Task: estimate the DFT-r2SCAN result for Eu2PtAsCl [R3m].
Answer: atomic volume 25.0 Å³ per atom